First-principles data

[GGA-PBE] O5Sc2Zr (Cmc21) (remark: doubtful): hole conductivity effective mass (directional harmonic mean) = 1.335 m_e